According to DFT (PBEsol), the (110) face of InPd₂Zr₃ (space group P4/mmm, tetragonal) (6.6-Å-thick slab) has a density of states within about 0.2 eV of the Fermi level of 0.907 states/eV per atom.
At the HSE06+D3(BJ) level, AgC4N3 (space group Cm) shows a calculated widest gap near the Fermi level of 4.709 eV and a calculated gap between filled and empty levels of 4.709 eV.
According to r2SCAN-L, Pb incorporated on the Ta sublattice in D022 tantalum trialuminide (substitution level 1/9) has a density of states within about 0.4 eV of the Fermi level of 0.285 states/eV per atom.
According to HSE06 hybrid DFT, Ag incorporated on the Au sublattice in AuCrMn₂N (space group P2, monoclinic) (substitution level 1/6) has a net spin moment of the cell of 0.067 μB and a largest spin moment on one atom of 3.900 μB.
According to optB86b-vdW, a neutral Sb-on-Ga antisite in GaAl2P2Sb (space group Imm2) (30-atom cell, from the pure elements) (remark: doubtful: it includes the strain energy of another functional's geometry) has a formation energy of 2.0 eV.
According to DFT-LDA, Sb incorporated on the S sublattice (next to 1 Cu and 1 S) in CsCuS₄ (space group P2₁2₁2₁, orthorhombic) (substitution level 1/32) has a net spin moment of the cell of 1 μB and a largest spin moment on one atom of 0.645 μB.
According to r2SCAN+D3(BJ), the (110) face of beta-wolfram (15.1-Å-thick slab) has a work function of 4.7 eV. Experiment gives W (Im-3m) a work function of 5.44 eV (single crystal, (110) face, measured with Sr atomic beam, hot surface, surface ionisation).
At the optB88-vdW level, PdNb2Te6 (space group C2/m) shows a formation energy of -0.4 eV per atom.